Formula; Space group; System; Functional; Result
MoSi2 (molybdenum disilicide); I4/mmm; Rh_i diffusion; r2SCAN; "local magnetic moment on Rh in the transition state 0 Bohr magnetons; defect relaxation volume in the saddle-point configuration 26.5 Å³; shortest Rh-Si interatomic distance at the saddle point 2.13 angstrom; shortest Rh-Mo interatomic distance at the saddle point 2.44 angstrom"
TS2 of H2SO5-mediated oxidation of the Si-Si bond in the SiF3-SiH3 cluster (silicon model) in aqueous solution; -; "3 further explicit waters, etchant at 1 mol/L, its parts already together, multistep oxidation; at this point: Si-O forms, Si-Si breaks, O-O breaks and H transfer"; B3LYP-D4/C-PCM; "silicon–silicon separation along the bond to the leaving group 2.428 angstrom; magnitude of the imaginary frequency ν‡ 405 1/cm"